[rev-vdW-DF2] Ir(111) (clean), band of the wag of CH2 bonded to C and Ir (mixed with the rock of CH3 bonded to C; one mode per cell) at the reacting site after the step ZnEt2 → ZnEt* + Et*, 1.0 nm² cell (remark: not checked against measurements; the product may have lower forms): absolute IR intensity A per cell (E-field perpendicular to the surface) = 8.2 km/mol
[DFT (r2SCAN)] diamond-cubic Ge, palladium at a substitutional site, net spin 1 μB at charge -1 and 0 μB at charge -2 (remark: the spin is unsure; one charge would lose its carrier to a band; such values missed their lab check): Franck–Condon energy EFC in final charge state -1, from the ground-state geometry of initial charge state -2 = 0.05 eV, HR factor, q = -1, starting at the q = -2 geometry = 4.7, ħΩ (charge -1, -1/-2 configuration coordinate) = 10 meV, Franck–Condon energy EFC in final charge state -2, from the ground-state geometry of initial charge state -1 = 0.06 eV, HR factor, q = -2, starting at the q = -1 geometry = 5.0, ħΩ (charge -2, -1/-2 configuration coordinate) = 11 meV
[DFT (r2SCAN)] W in No. 229, pair of oxygen interstitials, 108-site supercell, 2.11 Å apart, sharing 2 host neighbours, each O beside 4 W: relaxation volume difference ΔΩ_rel (pair minus sum of isolated defects) = -0.7 Å³, largest displacement among the host lattice atoms = 0.24 Å, q_Bader(O) = -1.24 e, shortest oxygen-tungsten distance = 1.94 Å
[r2SCAN+rVV10] HfO2 in the tetragonal P42/nmc phase with 12.5% aluminum and 6.25% tungsten substitution on the cation sublattice, stress-free, one quasi-random Hf26Al4W2O64 cell (remark: the tetragonal cell is distorted, and is tetragonal only on average): effective coordination number around O = 2.9, mean bond length of oxygen atoms = 2.055 Å